compound  space group  case  theory  remark  isotropic hyperfine constant a of yttrium-89 [MHz]  Y-89 axial HFCC b (A∥ = a<sub>iso</sub> + 2b) [MHz]
cubic Y<sub>2</sub>O<sub>3</sub>  -  Sb<sub>Y</sub>, charge +1, spin 1/2, on the Y site with 6 O at a mean 2.28 Å, about C3 symmetry, nucleus: Y with 6 O at 2.24 to 2.36 Å, 3.52 Å from the atom with the most spin, mean of 3 alike  PBEsol on HSE06 geometries  this charge is never the stable one; the isotropic part lacks core polarization  -1.99  0.08
monoclinic HfO2  P21/c  C on O's site next to Y on Hf's site, charge +2, spin 1/2, on the O site with 3 Hf at a mean 2.08 Å, about C1 symmetry, nucleus: Y with 6 O at 2.14 to 2.29 Å and 1 C at 2.66 Å, part of the defect, 2.66 Å from the atom with the most spin  DD-PBE0 on HSE06 geometries  the isotropic part lacks core polarization  1.78  -0.22
α-Al<sub>2</sub>O<sub>3</sub>  -  La<sub>Al</sub>–Y<sub>Al</sub> complex, charge +2, spin 1, about C1 symmetry, nucleus: Y with 9 O at 2.03 to 2.83 Å, part of the defect, 6.12 Å from the atom with the most spin  PBEsol on HSE06 geometries  the isotropic part lacks core polarization  0.66  -0.30
zircon-type ZrSiO<sub>4</sub>  -  Y<sub>Zr</sub>–v<sub>O</sub> complex, charge 0, spin 1/2, about Cs symmetry, nucleus: Y with 7 O at 2.17 to 2.37 Å, part of the defect, 3.7 Å from the atom with the most spin  PBEsol on HSE06 geometries  this charge is never the stable one; the isotropic part lacks core polarization  -11.0  -2.21